At the PET-OMat-S (machine-learned potential) level, Cd4HgTe5 (Imm2) shows a ΔH<sub>f</sub> of -0.4 eV/atom.
According to PBE+D3(BJ), WMo<sub>3</sub>Se<sub>6</sub>Te<sub>2</sub> (Pm) has a ΔH<sub>f</sub> of -0.5 eV/atom.
According to PBEsol, Bi<sub>2</sub>SeS<sub>2</sub> (Pnma) has a ΔH<sub>f</sub> of -0.4 eV/atom.
According to MACE-MPA-0 (machine-learned potential), LaCuOS (P4/nmm) has a ΔH<sub>f</sub> of -2.1 eV/atom.
At the optB88-vdW level, WMoSe<sub>4</sub> (C2/m) (remark: doubtful: it includes the strain energy of another functional's geometry) shows a ΔH<sub>f</sub> of -0.6 eV/atom.
At the PBEsol level, β-SbO2 (C2/c) shows a ΔH<sub>f</sub> of -1.4 eV/atom. Measurements on Sb2O4 (phase not stated) find a formation enthalpy of -907.5 kJ/mol (298 K).
According to PBE, Sb<sub>4</sub>S<sub>3</sub>Te<sub>3</sub> (C2/m) has a ΔH<sub>f</sub> of -0.1 eV/atom.
At the PBE level, Al<sub>2</sub>NP (R3m) shows a ΔH<sub>f</sub> of -0.7 eV/atom.
At the PBE level, NbTe4 (P4/mcc) shows a ΔH<sub>f</sub> of -0.3 eV/atom.
According to MACE-MPA-0 (machine-learned potential), Y<sub>2</sub>Lu<sub>2</sub>O<sub>3</sub>S<sub>3</sub> (Pm) has a ΔH<sub>f</sub> of -2.8 eV/atom.
According to PET-MAD-S 1.6 (machine-learned potential), Cd<sub>3</sub>F<sub>2</sub>Cl<sub>4</sub> (I4/mmm) has a ΔH<sub>f</sub> of -1.6 eV/atom.
According to PBE, Co<sub>2</sub>Ir<sub>2</sub>C (P4/mmm) has a ΔH<sub>f</sub> of 0.4 eV/atom.